Calculated properties

Crystal; Case; Method; Remark; 0 K dissociation energy [eV]
separation of the isolated, weakly bound cluster anion CH2FCl⁻ into CHFCl and H⁻; -; ωB97M-V//ωB97X-D3(BJ); not checked against measurements; 3.72
the gas-phase dissociation AlCl2(NEtMe)⁻ → AlCl(NEtMe) + Cl⁻; -; ωB97M-V//ωB97X-D3(BJ); not checked against measurements; 2.21
gas-phase dissociation MeOCH2CH2OMe⁺ → CH3OCH2CH2OCH2 + H⁺; parent molecule: 1,2-dimethoxyethane; ωB97M-V//ωB97X-D3(BJ); not checked against measurements; 8.64
loss of O⁺ from gas-phase NbOF⁺ leaving neutral NbF; -; ωB97M-V//ωB97X-D3(BJ); not checked against measurements; 13.22